HISS gives Ba2AuSb (No. 123) a C33 of 62.85 GPa, a C44 of 16.68 GPa and an isotropic Poisson ratio (VRH) of 0.259.